Relaxed structures from a DFT study of these cases:
- tricarbonyl(trimethylenemethane)ruthenium adsorbed on a full inhibitor layer of butanethiol (bound by BuSH + OH* → C4H9S* + H2O; 4.1 per nm²) on amorphous MoO3 with 4.1 OH per nm² (a model of molybdenum's native oxide)
- the reaction [C4H9S]* + Ru(tmm)(CO)3 → [C4H9S]Ru(tmm)(CO)2* + CO (Ru(tmm)(CO)3 = tricarbonyl(trimethylenemethane)ruthenium) at a full inhibitor layer of butanethiol (bound by BuSH + OH* → C4H9S* + H2O; 4.1 per nm²) on amorphous MoO3 with 4.1 OH per nm² (a model of molybdenum's native oxide)
- the reaction Ru(tmm)(CO)3 → Ru(tmm)(CO)2* + CO (Ru(tmm)(CO)3 = tricarbonyl(trimethylenemethane)ruthenium) at a full inhibitor layer of butanethiol (bound by BuSH + OH* → C4H9S* + H2O; 4.1 per nm²) on amorphous MoO3 with 4.1 OH per nm² (a model of molybdenum's native oxide)
- tricarbonyl(trimethylenemethane)ruthenium adsorbed on a full inhibitor layer of butanethiol (bound by BuSH + OH* → C4H9S* + H2O; 4.1 per nm²), less one molecule per cell, on amorphous MoO3 with 4.1 OH per nm² (a model of molybdenum's native oxide)
- the reaction O-H* + Ru(tmm)(CO)3 → O-Ru(CO)3(tmm·H)* (Ru(tmm)(CO)3 = tricarbonyl(trimethylenemethane)ruthenium) at a full inhibitor layer of butanethiol (bound by BuSH + OH* → C4H9S* + H2O; 4.1 per nm²), less one molecule per cell, on amorphous MoO3 with 4.1 OH per nm² (a model of molybdenum's native oxide)
- the reaction [C4H9S]* + Ru(tmm)(CO)3 → [C4H9S]Ru(tmm)(CO)2* + CO (Ru(tmm)(CO)3 = tricarbonyl(trimethylenemethane)ruthenium) at a full inhibitor layer of butanethiol (bound by BuSH + OH* → C4H9S* + H2O; 4.1 per nm²), less one molecule per cell, on amorphous MoO3 with 4.1 OH per nm² (a model of molybdenum's native oxide)
- the reaction Ru(tmm)(CO)3 → Ru(tmm)(CO)2* + CO (Ru(tmm)(CO)3 = tricarbonyl(trimethylenemethane)ruthenium) at a full inhibitor layer of butanethiol (bound by BuSH + OH* → C4H9S* + H2O; 4.1 per nm²), less one molecule per cell, on amorphous MoO3 with 4.1 OH per nm² (a model of molybdenum's native oxide)

They can include metastable forms and reference structures, such as a clean host or a free molecule. Learned potentials proposed many of the starting structures, and made any amorphous part.

A slab (C30H60Mo24O71RuS6), relaxed in r2SCAN+rVV10 with the first 43 atoms held:
192
Lattice="13 0 0 -6.5 11.2583 0 0 0 32.5" pbc="T T F"
O -2.151 4.494 6
O -0.95 9.185 7.229
O 8.567 1.091 7.396
Mo -2.117 4.834 7.626
O -1.539 6.527 7.747
O 6.435 5.624 7.984
O 9.152 5.327 8.115
O -0.499 4.087 8.322
O 10.257 3.019 8.43
O 5.813 8.746 8.506
O 2.169 2.164 8.592
O 3.189 4.625 8.637
Mo -1.074 8.255 8.609
O 0.763 7.199 8.722
Mo 8.963 1.84 8.828
O 2.924 8.847 8.979
O 7.749 3.328 9.081
Mo 7.602 5.463 9.164
O -2.623 8.65 9.317
O 4.824 2.537 9.488
Mo 2.947 3.269 9.6
O 0.022 9.267 9.84
O 9.829 0.616 9.915
O -0.38 1.605 9.937
O 7.693 7.056 9.885
Mo 1.635 8.255 9.87
Mo -0.291 3.282 9.985
O -5.095 9.765 10.029
O 7.378 1.193 10.089
Mo 6.277 8.704 10.109
O -2.503 11.09 10.23
Mo 6.331 2.698 10.397
O 1.331 3.843 10.587
O 6.424 4.612 10.554
O -1.199 6.78 10.633
O 5.244 7.024 10.683
O 5.21 9.742 10.908
Mo -3.538 9.984 10.949
O 9.081 5.018 10.977
O -1.529 3.874 11.064
O 2.178 7.141 11.236
O 3.85 4.557 11.278
O 2.118 9.838 11.312
O 3.034 2.063 11.485
Mo 8.989 0.254 11.621
O 9.07 2.465 11.694
Mo 4.895 5.767 11.901
O 5.968 2.47 12.057
O -2.652 8.651 12.074
Mo -1.511 7.239 12.238
Mo 9.678 4.041 12.276
O 7.396 8.285 12.272
O -4.091 10.909 12.332
O 10.286 0.216 12.673
O 7.5 0.535 12.821
O 0.103 7.744 12.823
O 0.795 1.949 12.994
O -2.18 5.807 13.001
O 6.128 5.177 13.087
O 3.874 6.631 13.105
Mo 2.74 1.7 13.161
Mo 1.905 6.951 13.215
O 11.084 3.089 13.502
O 8.601 4.395 13.603
O 4.537 0.874 13.666
O 1.36 5.426 13.687
O 3.167 3.145 13.903
Mo 6.282 1.258 13.982
Mo 7.221 8.44 13.989
Mo -0.576 2.16 14.21
O 5.66 9.266 14.268
O 6.628 2.925 14.617
O 2.05 7.95 14.573
O -4.458 9.314 14.707
O 7.263 6.79 14.763
O 11.845 0.611 14.875
O 2.039 0.739 14.938
Mo 6.881 4.864 14.903
O -1.394 8.071 15.297
O 6.636 0.349 15.352
O 0.015 3.049 15.511
O 3.049 10.606 15.468
H 3.089 5.549 15.736
O 5.465 4.985 15.784
Mo 4.639 10.194 15.801
O 8.102 4.741 16.241
H 2.304 3.182 16.251
S 4.41 7.929 16.3
H 1.455 5.511 16.374
Mo -4.706 10.976 16.391
O 6.645 10.297 16.455
C 2.501 5.316 16.627
S -2.181 10.627 16.669
O -2.967 6.458 16.927
Mo -2.058 8.108 16.858
H 7.403 2.089 16.959
S 9.751 2.448 16.975
C 2.716 3.862 16.992
H 2.128 8.07 16.984
H 3.786 3.665 17.084
H 8.322 0.655 17.384
Mo 9.637 4.701 17.514
H 7.748 6.795 17.515
C 3.035 7.682 17.456
C 8.196 1.715 17.611
O 1.759 0.81 17.681
H 6.601 8.101 17.675
S -1.055 4.675 17.818
C 2.936 6.203 17.783
S -4.185 8.919 17.791
H 0.308 2.765 17.991
H 2.255 3.629 17.957
S 4.201 10.84 17.999
H 5.357 1.933 18.102
C 7.521 7.69 18.091
O -0.874 8.058 18.132
H 3.613 1.793 18.182
H 3.905 5.854 18.16
H 3.256 8.303 18.335
C -1.87 11.175 18.385
C 4.538 1.411 18.605
H 2.221 6.073 18.602
H -0.882 10.781 18.629
C -0.439 3.189 18.665
H -1.254 2.47 18.766
H 6.41 11.131 18.847
H 5.89 9.448 18.894
O 8.918 4.683 19.028
H -2.597 10.669 19.017
C 7.845 1.952 19.072
C 5.584 10.47 19.112
H 7.436 2.958 19.187
H 7.025 1.265 19.291
H 6.315 5.576 19.323
H 5.304 6.99 19.531
C 7.408 7.407 19.581
H 1.04 9.929 19.691
H 9.84 2.275 19.826
H 1.715 7.573 19.751
H 0.851 4.389 19.902
C 6.221 6.509 19.891
H 8.33 6.941 19.94
H 1.757 2.099 19.963
C 0.168 3.54 20.018
H 3.66 3.677 19.995
H 5.421 3.67 20.004
C 4.543 1.697 20.107
C 8.931 1.739 20.117
H 7.31 8.349 20.131
H 9.19 0.678 20.162
C 4.538 3.183 20.42
Ru -1.03 8.078 20.375
H 3.25 9.703 20.44
H 3.671 1.211 20.555
H 5.415 1.231 20.578
H 0.272 1.485 20.644
C 0.924 2.363 20.62
C 0.462 9.761 20.596
C 5.195 10.609 20.578
H -0.622 3.867 20.698
C 1.133 7.435 20.651
H 11.344 0.368 20.78
C -1.875 6.444 20.782
C -2.588 9.04 20.765
H 4.528 8.588 20.868
C 4.155 9.602 21.047
H 0.079 10.641 21.097
H 1.257 6.498 21.18
O -3.479 9.62 21.217
H 6.115 10.482 21.161
O -2.369 5.517 21.257
C 6.113 6.218 21.38
C 0.717 8.589 21.364
C 8.479 2.226 21.486
H 8.252 3.295 21.455
H 4.539 3.357 21.497
H 5.204 5.664 21.618
H 6.968 5.63 21.723
H 7.581 1.699 21.819
C 1.421 2.664 22.027
H 2.054 3.554 22.037
H 6.1 7.147 21.957
H 9.253 2.074 22.241
H 2.003 1.835 22.433
C -0.276 8.329 22.377
C 3.801 9.775 22.515
H 0.583 2.847 22.704
H 3.365 10.761 22.697
H 3.076 9.027 22.84
H -0.204 7.409 22.944
H -0.706 9.17 22.91
H 4.688 9.681 23.147

A slab (C24H54Mo24O69S6), relaxed in r2SCAN+rVV10 with the first 43 atoms held:
177
Lattice="13 0 0 -6.5 11.2583 0 0 0 30" pbc="T T F"
O -2.151 4.494 6
O -0.95 9.185 7.229
O 8.567 1.091 7.396
Mo -2.117 4.834 7.626
O -1.539 6.527 7.747
O 6.435 5.624 7.984
O 9.152 5.327 8.115
O -0.499 4.087 8.322
O 10.257 3.019 8.43
O 5.813 8.746 8.506
O 2.169 2.164 8.592
O 3.189 4.625 8.637
Mo -1.074 8.255 8.609
O 0.763 7.199 8.722
Mo 8.963 1.84 8.828
O 2.924 8.847 8.979
O 7.749 3.328 9.081
Mo 7.602 5.463 9.164
O -2.623 8.65 9.317
O 4.824 2.537 9.488
Mo 2.947 3.269 9.6
O 0.022 9.267 9.84
O 9.829 0.616 9.915
O -0.38 1.605 9.937
O 7.693 7.056 9.885
Mo 1.635 8.255 9.87
Mo -0.291 3.282 9.985
O -5.095 9.765 10.029
O 7.378 1.193 10.089
Mo 6.277 8.704 10.109
O -2.503 11.09 10.23
Mo 6.331 2.698 10.397
O 1.331 3.843 10.587
O 6.424 4.612 10.554
O -1.199 6.78 10.633
O 5.244 7.024 10.683
O 5.21 9.742 10.908
Mo -3.538 9.984 10.949
O 9.081 5.018 10.977
O -1.529 3.874 11.064
O 2.178 7.141 11.236
O 3.85 4.557 11.278
O 2.118 9.838 11.312
O 3.039 2.066 11.52
Mo 9.007 0.252 11.624
O 9.064 2.463 11.74
Mo 4.889 5.775 11.89
O -2.72 8.585 11.938
O 5.965 2.456 12.056
Mo 9.662 4.06 12.304
Mo -1.513 7.237 12.254
O 7.32 8.293 12.381
O -4.079 10.872 12.375
O 10.297 0.209 12.687
O 7.491 0.501 12.803
O 0.14 7.751 12.757
O 0.769 1.86 12.925
O 6.147 5.142 13.038
O -2.13 5.752 12.958
O 3.919 6.669 13.097
Mo 2.699 1.62 13.164
Mo 1.956 7.132 13.223
O 11.105 3.101 13.519
O 4.547 0.813 13.648
O 8.606 4.435 13.64
Mo 6.276 1.217 13.955
O 3.098 3.014 14.016
O 1.488 5.718 14.019
Mo 7.15 8.437 14.097
Mo -0.53 2.19 14.193
O 2.208 8.371 14.346
O -1.922 8.121 14.364
O 5.656 9.363 14.406
O 6.59 2.904 14.598
O 6.979 6.796 14.801
O 1.961 0.619 14.949
Mo 6.658 4.815 14.884
O -4.428 9.113 14.915
O 11.895 0.72 15.02
O 6.646 0.332 15.34
O 0.218 3.144 15.361
O 3.072 10.794 15.479
O 5.17 4.901 15.625
Mo 4.615 10.322 15.912
Mo -2.44 8.257 16.003
O 7.773 4.804 16.316
H 3.136 5.756 16.338
O -3.337 6.62 16.253
S -2.234 10.715 16.448
Mo -4.751 11.052 16.531
S 4.24 8.125 16.604
H 1.863 8.251 16.624
O 6.622 10.317 16.626
H 1.501 5.352 16.733
H 7.275 2.3 16.826
S 9.617 2.683 16.857
O -1.06 7.991 16.938
S -1.161 4.97 17.038
H 2.958 3.416 17.218
Mo 9.539 4.986 17.211
C 2.481 5.534 17.182
C 2.605 8.08 17.408
H 8.185 0.951 17.5
C 8.047 2.034 17.548
H 7.689 7.001 17.556
O 1.711 1.012 17.699
H -1.016 2.748 17.803
H 0.546 3.564 17.809
H 6.635 8.377 17.757
C 3.009 4.286 17.876
S -4.087 9.018 17.933
H -0.397 10.939 17.877
C -0.496 3.666 18.108
C 2.415 6.746 18.113
H 2.571 8.931 18.098
C -1.449 10.755 18.117
S 4.149 11.118 18.066
H 4.056 4.43 18.167
C 7.514 7.888 18.167
H 4.654 1.552 18.64
H 1.443 6.783 18.623
H -1.53 9.761 18.552
H 2.447 4.052 18.787
O 9.198 5.122 18.85
C 7.669 2.493 18.944
H 7.497 3.571 18.948
H 3.173 6.649 18.899
C 4.485 0.549 19.047
H 5.212 9.224 18.972
H 3.403 0.434 19.126
H 6.7 2.04 19.171
H 6.445 5.592 19.204
H 5.285 6.894 19.245
H 6.231 10.658 19.156
C 5.212 10.281 19.266
C -0.638 3.888 19.601
C 7.307 7.511 19.626
H 9.67 2.434 19.722
C 6.172 6.5 19.752
H -1.688 4.052 19.861
H -0.095 4.792 19.898
H -0.597 1.78 19.973
C 8.666 2.131 20.036
H 8.227 7.09 20.042
H 8.699 1.041 20.146
H 0.963 2.545 20.129
H 7.078 8.409 20.21
H 2.628 10.001 20.186
C 5.082 0.426 20.448
H 6.177 0.427 20.403
C -0.099 2.676 20.358
H 3.546 8.617 20.742
C 4.672 10.445 20.681
H 11.028 0.249 20.911
C 3.374 9.685 20.924
H -1.702 10.713 20.866
H 4.893 2.523 20.965
C 5.836 6.159 21.196
H 8.356 3.875 21.271
H 5.025 5.429 21.254
H 3.505 1.541 21.428
C 4.595 1.547 21.357
C 8.322 2.787 21.365
H 5.44 10.083 21.376
H 7.318 2.511 21.697
H 6.701 5.74 21.714
H 5.522 7.051 21.746
C -0.312 2.783 21.861
H -1.375 2.877 22.098
H 9.023 2.497 22.151
H 0.195 3.66 22.27
C 2.823 9.897 22.325
H 4.999 1.454 22.367
H 0.071 1.904 22.383
H 1.901 9.334 22.481
H 2.602 10.953 22.499
H 3.541 9.58 23.085

A slab (C31H60Mo24O72RuS6), relaxed in r2SCAN+rVV10 with the first 43 atoms held:
194
Lattice="13 0 0 -6.5 11.2583 0 0 0 32.5" pbc="T T F"
O -2.151 4.494 6
O -0.95 9.185 7.229
O 8.567 1.091 7.396
Mo -2.117 4.834 7.626
O -1.539 6.527 7.747
O 6.435 5.624 7.984
O 9.152 5.327 8.115
O -0.499 4.087 8.322
O 10.257 3.019 8.43
O 5.813 8.746 8.506
O 2.169 2.164 8.592
O 3.189 4.625 8.637
Mo -1.074 8.255 8.609
O 0.763 7.199 8.722
Mo 8.963 1.84 8.828
O 2.924 8.847 8.979
O 7.749 3.328 9.081
Mo 7.602 5.463 9.164
O -2.623 8.65 9.317
O 4.824 2.537 9.488
Mo 2.947 3.269 9.6
O 0.022 9.267 9.84
O 9.829 0.616 9.915
O -0.38 1.605 9.937
O 7.693 7.056 9.885
Mo 1.635 8.255 9.87
Mo -0.291 3.282 9.985
O -5.095 9.765 10.029
O 7.378 1.193 10.089
Mo 6.277 8.704 10.109
O -2.503 11.09 10.23
Mo 6.331 2.698 10.397
O 1.331 3.843 10.587
O 6.424 4.612 10.554
O -1.199 6.78 10.633
O 5.244 7.024 10.683
O 5.21 9.742 10.908
Mo -3.538 9.984 10.949
O 9.081 5.018 10.977
O -1.529 3.874 11.064
O 2.178 7.141 11.236
O 3.85 4.557 11.278
O 2.118 9.838 11.312
O 3.023 2.061 11.498
Mo 9.009 0.25 11.623
O 9.086 2.453 11.69
Mo 4.895 5.769 11.904
O -2.681 8.612 12.007
O 5.971 2.464 12.058
Mo 9.681 4.042 12.268
Mo -1.517 7.217 12.255
O 7.389 8.258 12.272
O -4.085 10.91 12.345
O 10.302 0.197 12.679
O 7.517 0.534 12.827
O 0.121 7.74 12.768
O -2.128 5.708 12.936
O 0.829 2.025 13.083
O 6.135 5.202 13.086
O 3.87 6.635 13.108
Mo 2.755 1.69 13.174
Mo 1.904 6.959 13.207
O 11.082 3.031 13.504
O 4.562 0.826 13.647
O 8.604 4.385 13.598
O 1.36 5.438 13.703
O 3.264 3.108 13.918
Mo 6.29 1.256 13.968
Mo 7.236 8.409 13.987
Mo -0.564 2.211 14.28
O 5.677 9.243 14.277
O 2.04 7.986 14.548
O 6.585 2.936 14.604
O -1.916 7.842 14.562
O -4.448 9.306 14.69
O 7.316 6.775 14.779
O 11.927 0.624 14.915
Mo 6.888 4.839 14.92
O 2.055 0.741 14.99
O 6.655 0.382 15.364
O 3.113 10.641 15.406
O -0.094 3.157 15.604
O 5.459 5.027 15.773
H 2.998 5.621 15.754
Mo 4.683 10.192 15.784
H 2.301 3.245 16.149
O 8.08 4.658 16.246
Mo -2.127 7.919 16.267
S 4.402 7.94 16.32
S -2.133 10.421 16.28
H 1.384 5.542 16.421
Mo -4.629 10.9 16.395
O 6.705 10.257 16.487
C 2.438 5.351 16.651
O -2.849 6.219 16.673
H 7.712 2.221 16.868
C 2.683 3.883 16.941
H 2.099 8.072 16.931
H 3.757 3.703 17.036
H 8.625 0.747 17.079
S 10.044 2.587 17.051
O -0.642 7.872 17.077
C 2.995 7.709 17.442
C 8.475 1.745 17.487
H 7.735 6.736 17.494
H 6.745 8.162 17.533
H 4.001 1.566 17.672
H 5.743 1.688 17.709
Mo 9.559 4.74 17.676
S -3.992 8.766 17.731
O 1.966 0.642 17.757
H -0.171 4.131 17.754
C 2.893 6.236 17.804
H 2.208 3.57 17.872
H -0.455 10.585 17.923
C -1.492 10.926 17.921
C 7.588 7.675 18.024
S 4.211 10.824 17.974
C 4.892 1.172 18.158
H 3.865 5.881 18.161
H 3.175 8.355 18.311
H 2.199 6.152 18.649
H -0.136 1.997 18.662
H -2.044 10.371 18.681
C -0.203 4.152 18.844
H 5.579 9.14 18.827
O 8.391 4.827 18.871
H 6.407 10.691 18.903
C 8.052 1.712 18.956
H 7.494 0.779 19.082
H 7.343 2.521 19.131
H 5.207 7.226 19.149
C 5.462 10.186 19.108
H 0.588 4.818 19.192
H 6.086 5.725 19.173
S -1.764 4.952 19.338
H 2.056 2.546 19.542
C -0.08 2.741 19.462
H 3.99 3.479 19.461
C 7.308 7.458 19.504
C 4.784 1.463 19.656
H 5.722 3.431 19.731
C 6 6.691 19.679
C 0.672 8.173 19.768
H 9.904 1.073 19.866
H 3.858 0.999 20.012
C 4.779 2.949 19.997
H 8.13 6.912 19.971
H 7.256 8.425 20.016
C 9.104 1.788 20.055
H -0.931 2.552 20.124
H 9.572 2.776 20.054
O 0.31 9.203 20.055
H 5.596 0.964 20.197
C 1.222 2.557 20.243
H 1.216 0.399 20.42
H 2.918 10.085 20.392
H 3.776 8.566 20.537
C 5.047 10.303 20.569
H 11.484 0.098 20.862
H 1.383 3.42 20.898
C 3.744 9.594 20.916
O -2.694 8.633 21.047
C 1.254 1.278 21.066
H 4.625 3.105 21.067
C 5.592 6.488 21.13
H 4.599 6.036 21.196
C -2.432 7.521 21.163
H 5.864 9.879 21.165
C 8.47 1.525 21.414
H 8.077 0.507 21.475
H 0.893 5.506 21.479
H 7.641 2.213 21.596
Ru -1.974 5.728 21.575
H 2.173 1.215 21.652
H 6.29 5.836 21.652
H 5.56 7.44 21.666
H 0.414 1.226 21.764
C 9.271 5.09 21.847
H -0.345 3.413 22.132
C 0.197 6.053 22.103
H 9.191 1.659 22.223
O 8.247 4.672 22.158
H 0.455 7.085 22.308
C 3.473 9.579 22.413
H 2.511 9.115 22.639
C -1.003 4.034 22.721
H 3.456 10.593 22.818
H 4.245 9.021 22.946
C -0.584 5.351 23.069
H -1.687 3.516 23.382
C -1.6 6.149 23.693
H -1.389 7.191 23.9
H -2.302 5.669 24.364

A slab (C30H60Mo24O71RuS6), relaxed in r2SCAN+rVV10 with the first 43 atoms held:
192
Lattice="13 0 0 -6.5 11.2583 0 0 0 32.5" pbc="T T F"
O -2.151 4.494 6
O -0.95 9.185 7.229
O 8.567 1.091 7.396
Mo -2.117 4.834 7.626
O -1.539 6.527 7.747
O 6.435 5.624 7.984
O 9.152 5.327 8.115
O -0.499 4.087 8.322
O 10.257 3.019 8.43
O 5.813 8.746 8.506
O 2.169 2.164 8.592
O 3.189 4.625 8.637
Mo -1.074 8.255 8.609
O 0.763 7.199 8.722
Mo 8.963 1.84 8.828
O 2.924 8.847 8.979
O 7.749 3.328 9.081
Mo 7.602 5.463 9.164
O -2.623 8.65 9.317
O 4.824 2.537 9.488
Mo 2.947 3.269 9.6
O 0.022 9.267 9.84
O 9.829 0.616 9.915
O -0.38 1.605 9.937
O 7.693 7.056 9.885
Mo 1.635 8.255 9.87
Mo -0.291 3.282 9.985
O -5.095 9.765 10.029
O 7.378 1.193 10.089
Mo 6.277 8.704 10.109
O -2.503 11.09 10.23
Mo 6.331 2.698 10.397
O 1.331 3.843 10.587
O 6.424 4.612 10.554
O -1.199 6.78 10.633
O 5.244 7.024 10.683
O 5.21 9.742 10.908
Mo -3.538 9.984 10.949
O 9.081 5.018 10.977
O -1.529 3.874 11.064
O 2.178 7.141 11.236
O 3.85 4.557 11.278
O 2.118 9.838 11.312
O 3.026 2.064 11.506
Mo 9.007 0.25 11.624
O 9.084 2.454 11.692
Mo 4.896 5.769 11.904
O -2.689 8.604 11.991
O 5.971 2.461 12.058
Mo 9.682 4.042 12.267
Mo -1.516 7.219 12.256
O 7.368 8.262 12.279
O -4.082 10.908 12.349
O 10.301 0.196 12.681
O 7.516 0.532 12.832
O 0.126 7.741 12.76
O -2.123 5.708 12.937
O 0.821 2.004 13.074
O 6.136 5.202 13.085
O 3.872 6.636 13.108
Mo 2.752 1.682 13.178
Mo 1.907 6.967 13.209
O 11.08 3.025 13.504
O 8.608 4.388 13.6
O 4.563 0.826 13.657
O 1.366 5.451 13.72
O 3.243 3.1 13.936
Mo 6.291 1.256 13.974
Mo 7.22 8.409 13.994
Mo -0.566 2.198 14.274
O 5.662 9.24 14.301
O -1.92 7.899 14.492
O 2.047 8.004 14.543
O 6.58 2.94 14.598
O -4.459 9.304 14.693
O 7.319 6.773 14.779
O 11.916 0.621 14.928
Mo 6.891 4.839 14.919
O 2.045 0.731 14.991
O 6.662 0.398 15.378
O 3.105 10.67 15.447
O -0.083 3.152 15.588
O 5.463 5.036 15.773
H 2.956 5.539 15.775
Mo 4.67 10.196 15.811
O 8.081 4.641 16.248
Mo -2.155 7.954 16.196
H 2.326 3.14 16.282
S 4.381 7.936 16.325
S -2.132 10.444 16.307
Mo -4.644 10.899 16.403
H 1.392 5.413 16.543
O -2.91 6.263 16.542
O 6.688 10.262 16.501
C 2.465 5.264 16.71
H 7.699 2.207 16.946
H 2.078 7.98 16.946
H 3.861 3.653 16.991
C 2.78 3.809 17.01
O -0.679 7.843 17.012
S 10.03 2.587 17.059
H 8.61 0.756 17.311
H 7.698 6.748 17.443
C 2.991 7.659 17.455
H 6.709 8.178 17.523
C 8.466 1.795 17.605
Mo 9.632 4.78 17.601
S -4.017 8.765 17.703
O 1.952 0.647 17.759
H 3.995 1.487 17.838
H -0.194 3.536 17.829
C 2.959 6.18 17.821
H 5.735 1.62 17.903
H 2.421 3.512 17.998
C 7.556 7.677 17.99
H -0.449 10.505 17.957
C -1.489 10.844 17.976
S 4.208 10.809 18.014
H 3.961 5.86 18.122
C 4.884 1.069 18.308
H 3.143 8.311 18.324
H 2.33 6.066 18.714
H -2.041 10.239 18.698
C -0.148 3.93 18.844
O 8.534 4.958 18.846
H 0.75 4.541 18.917
H 5.511 9.064 18.852
H 6.39 10.587 18.962
C 8.073 1.934 19.071
S -1.537 5.084 19.085
H 6.145 5.671 19.103
C 5.426 10.11 19.148
H 7.495 2.852 19.194
H 0.748 7.465 19.249
H 7.387 1.107 19.276
H 5.191 7.114 19.335
H -0.724 1.97 19.528
H 1.813 2.119 19.487
C 7.317 7.432 19.472
H 3.94 3.272 19.695
C 6.074 6.583 19.705
C 4.751 1.265 19.818
C -0.174 2.833 19.918
H 8.177 6.927 19.909
H 9.758 1.004 20.034
H 9.861 2.748 19.955
H 5.665 3.228 20.03
H 7.232 8.386 20
H 3.829 0.766 20.133
C 9.169 1.918 20.125
H -0.023 8.896 20.104
C 4.717 2.729 20.236
C 0.303 7.863 20.151
H 5.565 0.749 20.343
C 1.229 2.421 20.357
H 2.871 9.929 20.365
H 1.415 5.453 20.626
C 4.996 10.223 20.606
H 3.767 8.454 20.661
H -0.721 3.186 20.798
H 1.727 3.292 20.792
H 11.432 0.017 20.9
H 0.897 0.35 20.902
C -2.616 7.787 20.91
Ru -1.258 6.477 21.028
O -3.26 8.733 21.027
C 3.695 9.509 20.953
C 5.882 6.227 21.171
H 5.807 9.797 21.21
H 4.518 2.83 21.306
H 4.968 5.65 21.326
C 1.211 1.285 21.369
C 0.608 7.296 21.421
C 8.582 2.024 21.525
H 6.722 5.632 21.539
C 0.882 5.896 21.457
H 8.002 2.945 21.636
H 7.915 1.184 21.738
H 2.204 1.118 21.792
H 5.82 7.127 21.79
H 0.527 1.496 22.196
H 9.363 2.035 22.287
C -2.132 5.331 22.258
H 1.029 5.42 22.419
C 3.372 9.61 22.437
C -0.241 7.744 22.49
H -0.582 8.773 22.49
H 2.434 9.105 22.676
H 3.28 10.654 22.745
H 4.161 9.154 23.041
O -2.623 4.672 23.061
H -0.133 7.285 23.466
